Calculations on Mg2ZnBN3 (P63/mmc) with PET-OMat-S (machine-learned potential) yield a C44 of 26.45 GPa, a Hill-averaged Poisson ratio of 0.329, a longitudinal acoustic velocity (polycrystalline average) of 7.202 km s⁻¹, a transverse wave speed cT in a polycrystalline solid of 3.638 km s⁻¹ and a Debye temperature from elastic constants of 524.6 K. Calculations on In2SnF6 (Fm-3m, No. 225) with DFT-PBEsol yield a C44 of 6.09 GPa, a Hill-averaged Poisson ratio of 0.363, a longitudinal acoustic velocity (polycrystalline average) of 2.370 km s⁻¹, a transverse wave speed cT in a polycrystalline solid of 1.098 km s⁻¹ and a Debye temperature from elastic constants of 141.7 K. Calculations on LN-type zinc metatitanate with PET-OMat-S (machine-learned potential) yield a C44 of 54.26 GPa, a Hill-averaged Poisson ratio of 0.331, a longitudinal acoustic velocity (polycrystalline average) of 7.057 km s⁻¹, a transverse wave speed cT in a polycrystalline solid of 3.545 km s⁻¹ and a Debye temperature from elastic constants of 537.9 K. Calculations on PtAgSn6 (R-3, No. 148) with PET-OMat-S (machine-learned potential) yield a C44 of 13.78 GPa, a Hill-averaged Poisson ratio of 0.387, a longitudinal acoustic velocity (polycrystalline average) of 2.987 km s⁻¹, a transverse wave speed cT in a polycrystalline solid of 1.282 km s⁻¹ and a Debye temperature from elastic constants of 146.1 K. With SevenNet-l3i5 (machine-learned potential), we obtain for PtAu15 (P-6m2, No. 187) a C44 of 16.29 GPa, a Hill-averaged Poisson ratio of 0.437, a longitudinal acoustic velocity (polycrystalline average) of 3.075 km s⁻¹, a transverse wave speed cT in a polycrystalline solid of 1.032 km s⁻¹ and a Debye temperature from elastic constants of 133.4 K. Calculations on NbSbO5 (P4/nmm, No. 129) (on the lattice of NbVO5) with PET-MAD-S 1.6 (machine-learned potential) yield a C44 of 38.02 GPa, a Hill-averaged Poisson ratio of 0.368, a longitudinal acoustic velocity (polycrystalline average) of 5.195 km s⁻¹, a transverse wave speed cT in a polycrystalline solid of 2.373 km s⁻¹ and a Debye temperature from elastic constants of 334.1 K. Calculations on rock-salt InP (Fm-3m) (at 1 GPa) with DFT-PBEsol yield a C44 of 27.56 GPa, a Hill-averaged Poisson ratio of 0.307, a longitudinal acoustic velocity (polycrystalline average) of 4.877 km s⁻¹, a transverse wave speed cT in a polycrystalline solid of 2.575 km s⁻¹ and a Debye temperature from elastic constants of 315.2 K. In the lab, InP (F-43m) at ambient pressure shows a Poisson's ratio of 0.36, a longitudinal speed of sound of 5.13 km/s and a Debye temperature of 425 K (quoted as acoustic-phonon Debye temperature, approximate). In the lab, InP (zincblende, F-43m) at ambient pressure shows a transverse speed of sound of 3.1 km/s (300 K). With DFT-HSE06, we obtain for TlCrF6 (R-3) a C44 of 39.91 GPa, a max. atomic spin moment ms of 2.581 μ_B, a Hill-averaged Poisson ratio of 0.106, a longitudinal acoustic velocity (polycrystalline average) of 3.177 km s⁻¹, a transverse wave speed cT in a polycrystalline solid of 2.110 km s⁻¹ and a Debye temperature from elastic constants of 282.4 K. Calculations on VNi2Si3 (R3m, No. 160) with PET-OMat-S (machine-learned potential) yield a C44 of 59.01 GPa, a Hill-averaged Poisson ratio of 0.314, a longitudinal acoustic velocity (polycrystalline average) of 6.696 km s⁻¹, a transverse wave speed cT in a polycrystalline solid of 3.487 km s⁻¹ and a Debye temperature from elastic constants of 488.3 K. With MACE-MPA-0 (machine-learned potential), we obtain for ScCo2Ga4 (R-3m, No. 166) a C44 of 45.86 GPa, a Hill-averaged Poisson ratio of 0.298, a longitudinal acoustic velocity (polycrystalline average) of 4.962 km s⁻¹, a transverse wave speed cT in a polycrystalline solid of 2.661 km s⁻¹ and a Debye temperature from elastic constants of 359.4 K. With SevenNet-l3i5 (machine-learned potential), we obtain for WCu4 (I4/m, No. 87) a C44 of 73.94 GPa, a Hill-averaged Poisson ratio of 0.387, a longitudinal acoustic velocity (polycrystalline average) of 4.591 km s⁻¹, a transverse wave speed cT in a polycrystalline solid of 1.972 km s⁻¹ and a Debye temperature from elastic constants of 284.9 K. With DFT (LDA), we obtain for L12 ScIr3 (Pm-3m) (at 2 GPa) a C44 of 199.9 GPa, a Hill-averaged Poisson ratio of 0.298, a longitudinal acoustic velocity (polycrystalline average) of 5.194 km s⁻¹, a transverse wave speed cT in a polycrystalline solid of 2.784 km s⁻¹ and a Debye temperature from elastic constants of 380.5 K. With MACE-MPA-0 (machine-learned potential), we obtain for FeIr2Al4 (I4/mmm, No. 139) (on the lattice of FeCo2Al4) a C44 of 158.0 GPa, a Hill-averaged Poisson ratio of 0.302, a longitudinal acoustic velocity (polycrystalline average) of 7.137 km s⁻¹, a transverse wave speed cT in a polycrystalline solid of 3.800 km s⁻¹ and a Debye temperature from elastic constants of 537.5 K. With PET-OMat-S (machine-learned potential), we obtain for K2Al3 (I4/mmm, No. 139) a C44 of 13.63 GPa, a Hill-averaged Poisson ratio of 0.234, a longitudinal acoustic velocity (polycrystalline average) of 5.028 km s⁻¹, a transverse wave speed cT in a polycrystalline solid of 2.961 km s⁻¹ and a Debye temperature from elastic constants of 312.2 K. Calculations on Sr2AgAuBi2 (P-4m2, No. 115) with PET-OMat-S (machine-learned potential) yield a C44 of 16.77 GPa, a Hill-averaged Poisson ratio of 0.309, a longitudinal acoustic velocity (polycrystalline average) of 2.900 km s⁻¹, a transverse wave speed cT in a polycrystalline solid of 1.526 km s⁻¹ and a Debye temperature from elastic constants of 161.5 K. With PET-OMat-S (machine-learned potential), we obtain for TiW3Co8 (P3m1, No. 156) a C44 of 76.91 GPa, a Hill-averaged Poisson ratio of 0.298, a longitudinal acoustic velocity (polycrystalline average) of 5.359 km s⁻¹, a transverse wave speed cT in a polycrystalline solid of 2.876 km s⁻¹ and a Debye temperature from elastic constants of 417.0 K. With PET-OMat-S (machine-learned potential), we obtain for Ba2AgAl (R3m, No. 160) a C44 of 8.49 GPa, a Hill-averaged Poisson ratio of 0.344, a longitudinal acoustic velocity (polycrystalline average) of 2.885 km s⁻¹, a transverse wave speed cT in a polycrystalline solid of 1.408 km s⁻¹ and a Debye temperature from elastic constants of 134.5 K. Calculations on TiCo2Ni (I-4m2, No. 119) with SevenNet-l3i5 (machine-learned potential) yield a C44 of 96.15 GPa, a Hill-averaged Poisson ratio of 0.366, a longitudinal acoustic velocity (polycrystalline average) of 5.556 km s⁻¹, a transverse wave speed cT in a polycrystalline solid of 2.554 km s⁻¹ and a Debye temperature from elastic constants of 378.9 K. Calculations on Mn3FeAl4 (P4/mmm) with PET-OMat-S (machine-learned potential) (remark: doubtful: it relaxed to a cell whose proportions differ from the given one's by over 8%) yield a C44 of 119.7 GPa, a Hill-averaged Poisson ratio of 0.273, a longitudinal acoustic velocity (polycrystalline average) of 6.783 km s⁻¹, a transverse wave speed cT in a polycrystalline solid of 3.791 km s⁻¹ and a Debye temperature from elastic constants of 535.1 K. With MACE-MPA-0+D3(BJ) (machine-learned potential), we obtain for Al7P5As2 (I-4m2) a C44 of 59.33 GPa, a Hill-averaged Poisson ratio of 0.317, a Vickers hardness predicted by an empirical model of 6.276 GPa, a longitudinal acoustic velocity (polycrystalline average) of 7.422 km s⁻¹, a transverse wave speed cT in a polycrystalline solid of 3.845 km s⁻¹ and a Debye temperature from elastic constants of 465.8 K. Calculations on HfMn2P2 (I4/mmm, No. 139) with SevenNet-l3i5 (machine-learned potential) (remark: doubtful: it relaxed to a cell whose proportions differ from the given one's by over 8%) yield a C44 of 37.30 GPa, a Hill-averaged Poisson ratio of 0.405, a longitudinal acoustic velocity (polycrystalline average) of 5.729 km s⁻¹, a transverse wave speed cT in a polycrystalline solid of 2.294 km s⁻¹ and a Debye temperature from elastic constants of 324.8 K. Calculations on Mg5ZnSe5Te (P3, No. 143) with PET-OMat-S (machine-learned potential) yield a C44 of 14.97 GPa, a Hill-averaged Poisson ratio of 0.331, a longitudinal acoustic velocity (polycrystalline average) of 4.324 km s⁻¹, a transverse wave speed cT in a polycrystalline solid of 2.172 km s⁻¹ and a Debye temperature from elastic constants of 240.2 K. Calculations on Ca2AlGaN2 (P4mm, No. 99) with SevenNet-0 (machine-learned potential) yield a C44 of 27.02 GPa, a Hill-averaged Poisson ratio of 0.295, a longitudinal acoustic velocity (polycrystalline average) of 5.638 km s⁻¹, a transverse wave speed cT in a polycrystalline solid of 3.037 km s⁻¹ and a Debye temperature from elastic constants of 401.1 K. With PET-OMat-S (machine-learned potential), we obtain for gamma-molybdenum monocarbide a C44 of 212.4 GPa, a Hill-averaged Poisson ratio of 0.230, a longitudinal acoustic velocity (polycrystalline average) of 8.694 km s⁻¹, a transverse wave speed cT in a polycrystalline solid of 5.147 km s⁻¹ and a Debye temperature from elastic constants of 777.7 K. Experiment gives MoC (phase not stated) a Poisson's ratio of 0.2038 (298 K, sample density 7.60 g/cm3, not fully dense) and a Debye temperature of 620 K.